compound & space group & system & theory & remark & result \\
\hline
RbCaVI5Cl & P1 & - & HSE & - & largest spin moment on one atom 1.978 μB \\
Y₂FeIr₄P₃ & C222, no. 21 & gold dopant on an iridium site (AuIr) (site 2 of 3), 1 out of 12 & GGA-PBEsol & - & substitution energy 1.9 eV \\
Al₂BP₃ & - & film, in (100) orientation,, ≈7-Å-thick layer with the outermost P substituted by As, indices in the ordered crystal's lattice basis & DFT-LDA & - & calculated band gap 0.6 eV \\
ZrS₂ & P6₃mc, no. 186 & chlorine dopant on a sulfur site (ClS) (site 1 of 2), 1 out of 16 & HSE06+D3(BJ) & - & substitution energy 0.0 eV \\
Sc₂HfGe₂ & P4/mbm, no. 127 & - & r²SCAN & - & lattice constant a 7.148 Å; lattice constant c 3.849 Å; density 6.986 g/cm³; mean distance to the nearest neighbour 2.761 Å; shortest distance between two atoms 2.754 Å \\
Mg₂RuGa & P6₃/mmc, no. 194 & - & PET-OMAD-S (machine-learned potential) & - & bulk modulus 89 GPa \\
A15 Ti₃Ir & Pm3̄n, no. 223 & magnesium dopant on an iridium site (MgIr), doped with 25% magnesium & GGA-PBEsol & - & density of states within about 0.4 eV of the Fermi level 1.371 states/eV per atom \\
La₃Pd₂Ag(112̄0) surface & R3̄c, no. 167 & film thickness 3.8 Å & r²SCAN & - & mean distance to the nearest neighbour 2.838 Å; shortest distance between two atoms 2.804 Å \\
FeRhPdZn(110) surface & F4̄3m, no. 216 & film thickness 6.3 Å & r²SCAN+rVV10 & - & work function 4.7 eV \\
NbMo₅CN₅ & Pm, no. 6 & - & MS-B86bl & - & calculated band gap 0.0 eV \\
In₈P₅As₂Sb & Amm2, no. 38 & neutral indium vacancy (VIn) (site 2 of 4), 32-atom simulation cell, with respect to the elemental phases & optB88-vdW & doubtful: it includes the strain energy of another functional's geometry & defect formation energy 1.4 eV \\
Cs₄RuO₄(010) surface & C2/m, no. 12 & film thickness 9.9 Å & r²SCAN+rVV10 & doubtful: it includes the strain energy of another functional's geometry & surface energy 0.6 J/m2 \\
Ti3TaRu2 & P4/mmm & (110) surface, 4.3 Å film & HSE & - & work function 4.2 eV \\
Pt2Ni2GeTi & P4mm & - & r²SCAN & doubtful: the average over energy may be far from the value at the Fermi level itself, and can even change the other way & density of states within about 0.4 eV of the Fermi level 0.428 states/eV per atom \\
InGaAlP₃ & Pm, no. 6 & lead dopant on a gallium site (PbGa) (site 1 of 2), 1 out of 4 & r²SCAN & doubtful & net spin moment of the cell 0.259 μB; largest spin moment on one atom 0.037 μB \\
Y₃PtPd₂In₃(101̄0) surface & P6̄2m, no. 189 & film thickness 6.6 Å & MACE-MPA-0 (machine-learned potential) & - & surface energy 1.1 J/m2 \\
Sr3CaAl4O10 & P1 & - & rigid-ion Morse (force field) & - & bulk modulus 113 GPa \\
Ba₂CuO₂F₂ & I4/mmm, no. 139 & neutral copper vacancy (VCu), 35-atom simulation cell, with respect to the elemental phases & HSE & doubtful: it includes the strain energy of another functional's geometry & defect formation energy 1.0 eV \\
Pt₃CuAl₆(112̄0) surface & P3m1, no. 156 & film thickness 6.3 Å & HSE & doubtful & density of states within about 0.2 eV of the Fermi level 0.333 states/eV per atom \\
Ca2Pd6Sb & C2/m & (001) surface, 12.1 Å film & DFT-LDA & doubtful: it includes the strain energy of another functional's geometry & surface energy 1.4 J/m2 \\
3R-MoS2 & R3m & Rh substituting for Mo, 1 in 16 & DFT-LDA & doubtful: it includes the strain energy of another functional's geometry & substitution energy 4.4 eV \\
Au₅Cu₄Al & P4/mmm, no. 123 & cadmium dopant on a gold site (CdAu) (next to 2 Au and 8 Cu), 1 out of 20 & r²SCAN & - & substitution energy 0.1 eV \\
TiTaW₂ & P3̄m1, no. 164 & - & HSE & - & density of states within about 0.4 eV of the Fermi level 0.817 states/eV per atom \\
Mg3CdZn2S6 & Cm & Al substituting for Mg (site 1 of 3), 1 in 9 & HSE & doubtful: it includes the strain energy of another functional's geometry & substitution energy 2.5 eV \\
Zr₅TiO₈ & Cmmm, no. 65 & - & r²SCAN & - & volume 12 Å³/atom \\
Ta₄GaTe₄Se₄ & F4̄3m, no. 216 & aluminum dopant on a gallium site (AlGa), 1 out of 4 & r²SCAN & - & lattice constant a 10.96 Å; mean distance from the doped site to its 4 nearest neighbours 2.581 Å; change in volume per atom 0.122 % \\
VSnS3Te & P3m1 & neutral V vacancy, 24-atom cell & DFT-LDA & - & density of states within about 0.4 eV of the Fermi level 0.517 states/eV per atom; net spin moment of the cell 0.000 μB; largest spin moment on one atom 0.000 μB \\
AlB2-type MnB2 & P6/mmm & Cd substituting for Mn, 1 in 8 & r²SCAN & - & lattice constant a 3.032 Å; lattice constant c 3.192 Å; mean distance from the doped site to its 12 nearest neighbours 2.429 Å; change in volume per atom 7.513 % \\
Ga₅AlN₄As₂ & Cm, no. 8 & neutral arsenic vacancy (VAs) (next to 2 Al and 2 Ga), supercell of 36 atoms & r²SCAN+rVV10 & - & calculated gap between filled and empty levels 0.000 eV \\
Y₂TaNbSi₂ & P4̄m2, no. 115 & neutral tantalum interstitial (Taᵢ), supercell of 24 atoms & HSE & - & density of states within about 0.4 eV of the Fermi level 0.499 states/eV per atom \\
AgC₄N₃ & Ima2, no. 46 & nanosheet, number of layers: 1 & rVV10 & - & cleavage energy 0.3 J/m2 \\
Cd₄HgSTe₄(112̄0) surface & R3m, no. 160 & film thickness 4.5 Å & HSE & - & ionization energy 5.9 eV \\